Computed values

[DFT-r2SCAN] P63mc 4H-SiC with 0.781% substitution of Si by As (3.8×10²⁰ cm⁻³), periodic array of neutral dopants, site beside 4 C (quasi-cubic), at the undoped r2SCAN lattice, site symmetry 3m, no spin-orbit coupling (remark: the same calculation in HSE06 missed its lab check; another form is close in energy, and other methods may prefer it; the Fermi level is uncertain): Fermi level above the valence band edge = 2.784 eV
[TASK on r²SCAN geometries] In2O3 (cubic, Ia-3) with 4.17% F occupancy of the O sublattice (1.9×10²¹ cm⁻³), periodic array of neutral dopants, at the undoped r2SCAN lattice, no spin-orbit coupling (remark: the same calculation in HSE06 missed its lab check): Fermi level above the valence band edge = 4.128 eV, rise of the absorption edge = 1.492 eV, optical effective mass of the electrons = 0.461 m_e, unscreened plasma energy = 2.39 eV